Calculated properties

compound & space group & case & method & density of states within about 0.4 eV of the Fermi level [states/eV per atom] \\
\hline
YPd$_{4}$Sb$_{2}$ (yttrium palladium antimonide) & P4$_{2}$/mnm & - & DFT-r2SCAN & 0.482 \\
AlB2-type MoB$_{2}$ & - & niobium substituting for molybdenum, dopant: Nb, 5.56% & BEEF-vdW & 0.493 \\
Mg-V-Ru compound MgVRu$_{2}$ & P4/mmm & neutral magnesium on the vanadium site, 32-atom simulation cell & DFT-HSE06 & 0.587 \\
SrPtCuZn & R3m & neutral Zn-on-Pt antisite, 32-atom cell & DFT-PBEsol & 0.389 \\
Zr-Ag-In compound Zr$_{2}$AgIn & P4/mmm & cadmium substituting for silver, 1 out of 8 & DFT-PBEsol & 0.791 \\
La6InGe2 & P-62m & - & WC & 1.175 \\
Ta-W-Mo compound Ta$_{3}$W$_{4}$Mo$_{2}$ & P$\bar{3}$m1 & - & r²SCAN+rVV10+SOC & 0.480 \\
BaNb$_{4}$O$_{6}$ (barium niobium oxide) & P4/mmm & lead substituting for niobium (5-fold site), dopant: Pb, 25% & DFT-HSE06 & 0.093 \\
Sr-Zn compound SrZn$_{2}$ & P6/mmm & gallium substituting for zinc, 1 out of 24 & WC & 0.673 \\
HfTaB$_{4}$ (hafnium tantalum boride) & P6/mmm & - & DFT-PBEsol & 0.223 \\
Nb3S4 & P63/m & Ga substituting for Nb, 1 in 12 & GFN1-xTB (tight binding) & 0.894 \\
Mo5RuAgAl & Pmm2 & Cd substituting for Al, 1 in 4 & DFT-r2SCAN & 0.596 \\